Re [P63/mmc], dissolved Si by r²SCAN (remark: this method missed its lab check on differences between solutes) -> Q_vac (equilibrium, from the most stable site) 4.52 eV